First-principles data

Crystal	Space group	Functional	Formation energy per atom [eV atom⁻¹]
Ta2As	Pnnm	r2SCAN meta-GGA	-0.47